Computed values

monoclinic ordered NiGe0.5Si0.5 (space group P2_1/m), (0 1 0) surface, film thickness 5.1 Å by DFT (PBEsol) -> work function 4.59 eV
orthorhombic HfFeSi (space group Pnma), (0 1 0) surface, film thickness 5.9 Å by DFT (PBE) (remark: doubtful) -> work function 4.15 eV
BiSbTa2Se8, sheet by RPBE -> work function 5.30 eV
WP2 (space group Cmc21), (010) surface, 16.8 Å film by DFT (PBE) -> work function 4.92 eV